With r²SCAN, we obtain for Ca3Ni2Cu2Sb4 (P-3m1) an electrons per atom (filled shells, Ni 3d) of 8.9, a band centre from the Fermi level (filled shells, Ni 3d) of -1.73 eV, an electrons per atom (filled shells, Cu 3d) of 9.8, a band centre from the Fermi level (filled shells, Cu 3d) of -3.17 eV, an electrons per atom (filled shells, Sb 5s) of 1.7 and a band centre from the Fermi level (filled shells, Sb 5s) of -9.79 eV.
With r2SCAN+rVV10, we obtain for TcRbH$_{2}$Cl$_{8}$ (P$\bar{1}$, triclinic) a magnetic moment of 0.2 μB per atom.
Calculations on C₉H₁₄AgN₃O₅ (P1̄, no. 2) with r2SCAN+rVV10 yield an energy above hull of 269 meV/atom, a cohesive energy of 4.51 eV/atom and a density of 2.03 g/cm³.
With r²SCAN, we obtain for Hf$_{4}$GeN$_{2}$ (Cmcm, orthorhombic) (remark: metallic, and in good metals electrons carry most of the heat) a bulk over shear modulus of 1.98, a longitudinal sound speed of 5.05 km/s, a transverse sound speed of 2.77 km/s, a mean sound speed of 3.09 km/s, a Debye temperature of 374 K and a minimum lattice thermal conductivity of 0.97 W/(m K).
With r²SCAN, we obtain for PtTl$_{3}$K$_{3}$O$_{8}$ (R$\bar{3}$m, rhombohedral) an electron mass (in the ab plane) of 0.57 m_e and an electron mass (along c) of 0.59 m_e.
Calculations on Cs2CuH3 (P63/mmc) with r2SCAN with spin–orbit coupling yield a valence spin splitting of 0.00 meV, a valence spin splitting coefficient α of 0.00 eV Å, a conduction spin splitting of 0.00 meV and a conduction spin splitting coefficient α of 0.00 eV Å.
Calculations on Ru$_{2}$HfY (Fm$\bar{3}$m, cubic) with r²SCAN yield a wavelength (dip in reflectance) of 440 nm and a reflectance (dip in reflectance) of 38 %.
Calculations on In$_{2}$Zr$_{2}$Mg (P4/mbm, tetragonal) with r²SCAN yield a nearest neighbours (In–In) of 2.77 Å, a nearest neighbours (Zr–In) of 2.90 Å and a nearest neighbours (Mg–In) of 2.93 Å.